{"compound": "gaseous WSCl", "system": "name: chlorosulfidotungsten", "method": "ωB97M-V without VV10//ωB97X-D3(BJ)", "remark": "not checked against measurements", "mean static electronic polarizability volume α′ [Å³]": 11.9}
{"compound": "gaseous PCl2(SMe)", "system": "name: dichloro(methanethiolato)phosphine", "method": "ωB97M-V without VV10//ωB97X-D3(BJ)", "remark": "not checked against measurements", "mean static electronic polarizability volume α′ [Å³]": 13.1}
{"compound": "the reaction Mo(NH3)Br4* → Mo(NH2)Br4* + H* on Mo/N-terminated β-Mo2N(001)", "method": "harmonic transition-state theory on rev-vdW-DF2", "remark": "this method missed its lab check on barriers", "log10 of the forward rate constant in s⁻¹ at 200 °C": 1.0, "log10 of the forward rate constant in s⁻¹ at 300 °C": 2.9, "log10 of the forward rate constant in s⁻¹ at 400 °C": 4.3, "log10 of the reverse rate constant in s⁻¹ at 300 °C, per site at unit coverages": -0.1}
{"compound": "monoclinic HfO2", "space_group": "#14", "system": "iron-on-hafnium substitution, charge +2, spin 3, about C1 symmetry, nucleus: Hf with 7 O at 2.02 to 2.23 Å, 3.91 Å from the atom with the most spin", "method": "HSE06", "remark": "hardly checked against measurements for such a metal; a lower, rearranged state exists; the isotropic part lacks core polarization", "isotropic hyperfine coupling constant of ¹⁷⁷Hf [MHz]": -5.03, "¹⁷⁷Hf dipolar HFC A_dip (A∥ = A_iso + 2A_dip) [MHz]": 0.12}
{"compound": "clean W(110) surface", "system": "reaction HfCp2Cl2 → Hf(C5H5)2Cl* + Cl* (HfCp2Cl2 = dichlorobis(cyclopentadienyl)hafnium), 10 Pa gas pressure, 1.13 nm² cell", "method": "transition-state theory on r2SCAN+rVV10", "remark": "this method missed its lab check on sticking probabilities; an upper limit; no saddle was found", "log10 of the reaction probability at 250 °C": 0.0}
{"compound": "gas-phase reaction NbI5 → NbI4 + I", "method": "CCSD(T)//PBE0-D3(BJ)", "remark": "not checked against measurements", "bond-breaking enthalpy at 298 K [kJ/mol]": 131.1}
{"compound": "bare (0001) surface of β-Si3N4", "system": "reaction HfCl3* → HfCl2* + Cl* (further dissociation; following HfCl4 → HfCl3* + Cl*; the grafted Hf is bonded to three N of the surface), cell cross-section 1.50 nm² parallel to the surface", "method": "r2SCAN+rVV10", "ΔZPE‡ [eV]": -0.01, "difference in zero-point energy between products and reactants (products minus reactants) [eV]": 0.00}
{"compound": "gas-phase dissociative ionization e⁻ + HfMeCl2 → HfCl2⁺ + CH3 + 2 e⁻", "method": "B2GP-PLYP-D3(BJ)//ωB97X-D3(BJ)", "remark": "not checked against measurements", "thermodynamic energy threshold E_thr at 0 K [eV]": 10.58}